Compound	Space group	Theory	Atomic volume [Å3/atom]
Ni5Al6	P-3m1	DFT (r2SCAN)	12.6